Within HSE06, the complex formed by a substitutional C impurity at the O site and a substitutional Mg impurity at the Zr site in monoclinic ZrO2 (charge 0, spin 1, on the O site with 3 Zr at a mean 2.09 Å, about C1 symmetry, nucleus: Zr with 6 O at 2.11 to 2.20 Å and 1 C at 2.36 Å, 2.36 Å from the atom with the most spin) (remark: the isotropic part is numerically unsure by about 3 MHz; the isotropic part lacks core polarization) is found to have a smallest-magnitude principal value of the ⁹¹Zr hyperfine tensor of -26.0 MHz, a ⁹¹Zr principal hyperfine coupling constant of intermediate magnitude of -28.1 MHz and a largest-magnitude principal value of the ⁹¹Zr hyperfine tensor of -43.3 MHz.

The complex formed by a substitutional Al impurity at the Hf site and a substitutional W impurity at the Hf site in ordered Hf0.5Zr0.5O2 in Pc, no. 7 (polar orthorhombic phase, Hf and Zr in alternate (001) planes, charge -1, spin 1, about C1 symmetry, nucleus: Zr with 7 O at 2.09 to 2.29 Å, 3.38 Å from the atom with the most spin) was studied in HSE06 (remark: hardly checked against measurements for such a metal; the isotropic part is numerically unsure by about 3 MHz; the isotropic part lacks core polarization), where its smallest-magnitude principal value of the ⁹¹Zr hyperfine tensor equals -5.65 MHz, its ⁹¹Zr principal hyperfine coupling constant of intermediate magnitude equals -6.27 MHz and its largest-magnitude principal value of the ⁹¹Zr hyperfine tensor equals -7.59 MHz.